rev-vdW-DF2 predicts that O2 adsorbed on Rh(100) has a minimum bond length from adsorbed-species oxygen to surface rhodium of 1.94 angstrom and a d_O–O of the adsorbed species of 1.37 angstrom.